Calculated properties

| Crystal | Symmetry | Case | Functional | Remark | Result |
|---|---|---|---|---|---|
| barium vanadium ruthenium oxide (BaVRuO6) | #149 | (11-20) facet, 7.7 Å film | r2SCAN+D3(BJ)-ATM | not the ground state | maximum local spin moment 1.219 μB |
| Ba3NiO4 | R-3c | - | HISS | - | calculated max. energy gap near E_F 4.460 eV; calculated E_gap (HOMO-LUMO) 4.460 eV; maximum local spin moment 1.555 μB |
| Mg-Sc-Au-Zn compound Mg2Sc2Au3Zn | #115 | neutral Au_Zn defect, 32-atom cell, from the pure elements | r2SCAN meta-GGA | - | formation energy -0.9 eV |
| Cu4Zn2Sn2SeS3Te4 | Cm | - | MS-PBEl | doubtful: it includes the strain energy of another functional's geometry | mixing energy relative to Cu2ZnSnSe2Te2 and Cu2ZnSnS2Te2 in the Fmm2 structure -0.237 meV per atom |
| trigonal BaSi2 | - | W_Ba defect, 1 in 9 | HSE06 hybrid DFT | - | electronic density of states near the Fermi level (within about 0.4 eV) 0.357 states/eV per atom |
| gallium aluminum nitride (GaAl2N3) | #129 | neutral Al_Ga defect, 48-atom cell | r2SCAN meta-GGA | - | average displacement of first-nearest-neighbor atoms away from the defect site -0.035 Å; largest displacement magnitude among host-lattice atoms 0.049 Å |
| strontium phosphide (SrP2) | #14 | (001) facet, 8.9 Å film | r2SCAN meta-GGA | doubtful: the cells may differ in a second way, such as a distortion that only some of them made, so their differences needn't come from the stated change | E_vac − E_VBM 3.5 eV |
| ordered Mg0.4Zn0.6S0.2Se0.8 | #160 | neutral v_S defect, 40-atom cell | HSE06 hybrid DFT | - | calculated max. energy gap near E_F 2.260 eV; calculated E_gap (HOMO-LUMO) 2.260 eV |
| Sr-Ni-In compound SrNiIn4 | #63 | - | HSE06 hybrid DFT | - | calculated VBM–CBM gap 0.0 eV |
| CrB-type YSi | - | Zr_Y defect, 1 in 16 | PET-MAD-S 1.6 (machine-learned potential) | - | ΔE_sub 0.3 eV |
| Co-Pd compound Co3Pd | #187 | - | r2SCAN meta-GGA | - | net magnetic moment μ 1.4 μB/atom |
| lanthanum palladium nickel antimonide (LaPdNiSb2) | #129 | (100) facet, 6.8 Å film | PET-OMat-S (machine-learned potential) | - | specific surface energy 0.8 J m-2 |